PBEsol predicts that ordered GaP0.4As0.4Sb0.2(010) (Cm) (slab thickness = 6.0 Å) has a mean distance to the nearest neighbour of 2.395 Å, a distance between the film's outermost nuclei of 4.840 Å and a shortest distance between two atoms of 2.317 Å.

PBE gives ordered ZrGe0.5Si1.5N4 (C2/m) a density of 5.034 g/cm³, a mean distance to the nearest neighbour of 1.893 Å, a lattice constant a of 10.23 Å, a lattice constant b of 5.966 Å, a lattice constant c of 5.942 Å and a β of the conventional cell of 124.8 °.

PBEsol gives a neutral vacancy on the Ru sublattice (V_{Ru}) in ZrRuO4 (Cmmm) (24 atoms per supercell, pure elements as reference) (remark: doubtful: it includes the strain energy of another functional's geometry) a formation energy of 4.01 eV.

PET-MAD-S 1.6 (machine-learned potential) predicts that LaCu2Ge2 (I4/mmm) has a volume of 17.9 Å³/atom.

PBE predicts that Ta2NbC3 (Immm) has a density of states within about 0.4 eV of the Fermi level of 0.334 states/eV per atom.

MACE-MPA-0 (machine-learned potential) predicts that the (110) surface of AuGaAl (P4mm) (10.8 Å film) has a surface energy of 0.58 J/m2.

MACE-MPA-0 (machine-learned potential) gives a S substitutional on N (S_{N}) (site 3 of 4) in Sc5InN6 (Cmmm) (1 in every 12 substituted) a substitution energy of 1.21 eV.

LDA gives a neutral F interstitial in HfZnO3 (R32) (40-atom cell, from the pure elements) (remark: doubtful: it includes the strain energy of another functional's geometry) a formation energy of -0.78 eV.

LDA predicts that rock-salt scandium mononitride(110) (slab thickness = 6.3 Å) has an electron affinity of 2.96 eV.

r2SCAN predicts that ordered Zr0.5Ti0.5GeSi(100) (C2) (slab thickness = 6.6 Å) has a work function of 4.14 eV.

r2SCAN gives a neutral Ti-on-Zr antisite (Ti_{Zr}) in ordered BaZr0.5Ti0.5O3 (Fm-3m) (40 atoms per supercell, pure elements as reference) a formation energy of 0.94 eV.

LDA predicts that LaYTaNbO8 (C2) (remark: doubtful: it includes the strain energy of another functional's geometry) has an energy of mixing from La2TaNbO8 and Y2TaNbO8 in the C2 structure of 13.57 meV/atom.